Calculated properties

* Ti3RuAl2 (P4/mmm): hybrid DFT (HSE06) theoretical band gap Eg 0.00 eV
* AgInGa4Te4Se4 (P-42m): DFT (r2SCAN) theoretical band gap Eg 0.78 eV
* SrMg2O3 (Immm): MN15-L theoretical band gap Eg 4.01 eV
* Mg2AgPtSb2 (P-4m2): DFT-PBEsol theoretical band gap Eg 0.00 eV
* Pd2Si (P4/nmm): hybrid DFT (HSE06) theoretical band gap Eg 0.00 eV; vs experimental value: Pd2Si (P-62m): band gap = 0 eV (a metal, no gap)
* chalcopyrite CuAlS2 (I-42d): M08-SO theoretical band gap Eg 5.40 eV; vs experimental value: band gap = 3.49 eV (chalcopyrite, 300 K, direct, electroreflectance)
* Ti2MoCu (Fm-3m): hybrid DFT (HSE06) theoretical band gap Eg 0.00 eV
* MgCd2S3 (P-3m1), +4.5% biaxial strain in the (0001) plane, other dimensions held: hybrid DFT (HSE06) theoretical band gap Eg 1.77 eV
* Al2BP2As (P3m1), -1.5% biaxial strain in the (10-10) plane, other dimensions held: DFT-PBEsol theoretical band gap Eg 0.79 eV
* CdSe (P63/mmc): DFT (r2SCAN) theoretical band gap Eg 0.55 eV; vs experimental value: CdSe (P63mc): band gap = 1.74 eV (300 K)
* MgHg6Te7 (R3m), -0.8% uniaxial strain along [0001]: PBEsol+D3(BJ) theoretical band gap Eg 0.00 eV
* Zn5STe4 (I-4m2): r²SCAN50 theoretical band gap Eg 4.48 eV
* LaSn2 (Fd-3m): AM05 theoretical band gap Eg 0.00 eV
* Cs3KAu2AsP (Pm), -1% biaxial strain in the (001) plane: DFT (r2SCAN) theoretical band gap Eg 1.00 eV
* SnSi2 (C2/m): DFT-PBEsol theoretical band gap Eg 0.18 eV
* HfTaAu (P4/nmm): HSE12 theoretical band gap Eg 0.00 eV
* MgGa2Se3Te (P1): hybrid DFT (HSE06) theoretical band gap Eg 2.57 eV
* Mg2CdZnO4 (Cm), -0.5% biaxial strain in the (001) plane: HISS theoretical band gap Eg 3.84 eV
* ordered Mg0.75Cd0.25O (R-3m), on the lattice of Mg3ZnO4: hybrid DFT (HSE06) theoretical band gap Eg 4.40 eV
* Cu4Ni2Sn3Sb3 (R32), +3% biaxial strain in the (11-20) plane: DFT-PBEsol theoretical band gap Eg 0.00 eV
* FrGaO2 (I-42d), on the lattice of FrInO2: hybrid DFT (HSE06) (remark: doubtful) theoretical band gap Eg 3.16 eV
* AuAlS2 (C2/c), +1.5% biaxial strain in the (001) plane: GW (G₀W₀@HSE06) theoretical band gap Eg 1.62 eV
* Mg2Ag4Si2Se5S3 (P1): HSEsol theoretical band gap Eg 1.99 eV
* YScAl2N4 (C2/m): DFT (LDA) theoretical band gap Eg 0.58 eV